Computed values

r2SCAN on r2SCAN+rVV10 geometries gives a surface Rh atom (bonded to 9 Rh, and to O and C of the adsorbate; level with the adsorbate-free surface's top heavy atom) beside the adsorbed product of the step CoCp(CO)2 → Co(C5H5)(CO)* + CO* on adsorbate-free Rh (111) facet (at a coverage of 1.01/nm²) (remark: the product may have lower forms) a Bader charge of Rh (ground state) of 0.15 e and a Bader charge of Rh (with the core hole, counting its charge) of 0.01 e.